First-principles data

H interstitial in 1:3:6 (In:Ga:Zn) amorphous In-Ga-Zn oxide (mean over sites) was studied in DFT (r2SCAN) (remark: a learned potential made the glass; not checked against measurements; in r2SCAN it would probably ionise first at some sites), where its lowest elementary-step migration energy of metal-bound H to another metal, charge -1 equals 0.74 eV.
V_C near the 4H-SiC/SiO2 interface, SiO2 on both polar faces (3.1 Å into the 4H-SiC from interface 2, the C face, (000-1), of 4H-SiC against SiO2, at a site bonded to 4 Si, Fermi level at the VBM of 4H-SiC, against graphite) was studied in HISS (remark: one site in one model; the carrier is trapped on other atoms nearby; not checked against measurements), where its E_f (q = 0) equals 4.88 eV.